First-principles data

ScAl3N4 (space group Amm2) by RPA@r²SCAN (remark: doubtful: the cell and its end members may not have kept one structure) => energy of mixing from AlN and ScN in the P42/mnm structure 77.18 meV/atom